Simulation summary

Calculations on the Y-Al pair (Y_{Hf}–Al_{Hf}) in ordered Hf₀.₅Zr₀.₅O₂ in No. 7 (polar orthorhombic phase, Hf and Zr in alternate (001) planes, charge -2, atom: Y with 7 O at 2.16 to 2.45 Å, part of the defect) with HSE06 ΔSCF on r2SCAN geometries (remark: such values missed their lab check, which had only other elements) yield a core-level Y 3d binding-energy shift (relative to Y on Hf's site at charge -1) of -0.04 eV.
With DD-r2SCAN, we obtain for the Si-Mg pair (Si_{C}–Mg_{Si}) in 4H-carborundum (on the quasi-cubic site of C and the quasi-cubic site of Si, net spin 1 μB at charge +1 and 0 μB at charge 0, in a metastable form at charge +1) (remark: one charge is never the lowest (negative U)) a transition level above valence band (+1/0) of 0.59 eV and a transition level below conduction band (+1/0) of 2.92 eV.
Calculations on N diffusion along the coincidence interface of Ru(0001) with N-terminated TiN(111) (matched at 16:13 surface cells, rotated by 13.9°, TiN strained by 0.3% and 0.3%) with r²SCAN (remark: this method missed its lab check; an idealized interface; some host atoms leave their sites in the lowest form) yield an energy of the interstitial N above the most stable state of N there of 0.00 eV.
Calculations on the N-N pair (N_{O}–N_{O}) in monoclinic zirconium(IV) oxide (charge +2, spin 1, on the O site with 3 Zr at a mean 2.09 Å and the O site with 3 Zr at a mean 2.09 Å, about C1 symmetry, nucleus: Zr with 6 O at 2.07 to 2.26 Å and 1 N at 2.28 Å, 2.28 Å from the atom with the most spin) with HSE (remark: the ground state is unsure) yield a net f spin on the atom (in its PAW sphere) of 0.001 electrons.
Calculations on the band of the in-plane vibration of H bonded to three Rh (the lower in wavenumber of 2 such; one mode per cell) at the reacting site before the step Cl* + H* → HCl (earlier: HCl dissociates at a bond to H) on bare Rh(111) (1.0 nm² cell) with GGA-PBEsol (remark: such values missed their lab check in r2SCAN+rVV10) yield a harmonic wavenumber of 781 cm-1.
Calculations on a bilayer of BiTeI (I-Bi-Te from the bottom) on BiTeI (Te-Bi-I from the bottom) with its upper layer shifted 7/12 of the cell's long diagonal from AbC CaB stacking (sites lettered from the bottom, anions in capitals, AbC AbC is at 1/3) with r2SCAN+rVV10 (remark: not checked against measurements) yield an energy relative to AbC AbC stacking of 11.86 meV per unit cell and an interlayer spacing between the facing atomic planes of 3.450 Å.
Calculations on a shorted capacitor of polar (Pca21) Hf0.5Zr0.5O2 (001) between Ti-ended TiN(111) electrodes (8 cation planes thick, ordered alloy, rock-salt TiN strained to fit the film, abrupt single-domain model, polarization counted from cubic fluorite, with W in place of the metal of the electrode's first plane at its top interface, polarized toward the top interface) with TASK on r2SCAN+rVV10 geometries (remark: the same calculation in HSE06 missed its lab check) yield an electron barrier (interface that the polarization points away from) of 1.23 eV, an electron barrier (interface that the polarization points toward) of 1.94 eV, a hole barrier (interface that the polarization points away from) of 4.12 eV and a hole barrier (interface that the polarization points toward) of 3.40 eV.
Calculations on W((CH3)3CN)2(N(CH3)2)2 adsorbed on Si-terminated tetragonal WSi2(112) with detailed balance with unit sticking on optB88-vdW//rev-vdW-DF2 (remark: the same calculation in rev-vdW-DF2 missed its lab check on binding energies) yield a log10 of the desorption rate constant in s⁻¹ (200 °C) of -10.3, a log10 of the desorption rate constant in s⁻¹ (300 °C) of -4.4 and a log10 of the desorption rate constant in s⁻¹ (400 °C) of -0.4.
With r²SCAN, we obtain for the H-H pair (Hᵢ–Hᵢ) in zinc-blende boron nitride (charge 0, C3v symmetry, local vibrational mode: the 2nd highest of 3, mainly a stretch of B-H) a share of the mode's kinetic energy (on the defect's H nearest to B) of 0.93, a share of the mode's kinetic energy (on a B 1.09 Å from the defect's H) of 0.06 and an angle of the motion from a ⟨111⟩ direction (for the defect's H nearest to B) of 0 degrees.
Calculations on an O atom (bonded to 1 Ga and 2 Zn; 3.52 Å from the defect) at an O vacancy with one H 3.0 Å away (charge -1; as H on metal; the missing O was bonded to 2 Ga and 2 Zn; the metals nearest to the vacant site are Ga at 1.1 Å, Ga at 1.7 Å, Zn at 2.5 Å, Ga at 3.2 Å and Zn at 3.4 Å) in Ga-Zn-O in the amorphous phase (Ga:Zn at. ratio 2:1) with LAK on r2SCAN geometries (remark: such values missed their lab check; a learned potential made the glass; metals trap two of the electrons; includes a lasting rearrangement of the glass; the sign means little, as η is near 1) yield a quadrupole coupling C_Q of ¹⁷O of 2.67 MHz.
With rev-vdW-DF2, we obtain for the band of the antisymmetric C-H stretch of CH3 bonded to N (the 2nd highest in wavenumber of 3 such; 2 modes per cell) at the reacting site after the step Hf(NMe2)4 → Hf(NMe2)3* + NMe2* on O/Ru(0001) at θ = 1/4 ML, hcp hollow sites, (2×2) (1.0 nm² cell) (remark: not checked against measurements; the product may have lower forms) an infrared intensity (per cell, field normal to the surface) of 7.9 km/mol.
Calculations on the reaction Cu(P(CH3)3)(acac)* + H* → Cu(P(CH3)3)* + Hacac* on Al/Cu-terminated θ-CuAl2(101) (Hacac: acetylacetone (enol), acac: acetylacetonate) with optB88-vdW//rev-vdW-DF2 (remark: the same calculation in rev-vdW-DF2 missed its lab check; only an estimate, as no saddle converged) yield an activation barrier from the separately adsorbed reactants of 0.87 eV.